Simulation summary

orthorhombic Li$_{2}$Al [#65] was studied in PET-OMAD-S (machine-learned potential), where its volume per atom equals 16.1 Å3/atom.
Within DFT (PBEsol), cubic MgScCu$_{4}$ [#216] (+2% uniaxial strain along [111]) is found to have a volume per atom of 14.2 Å3/atom.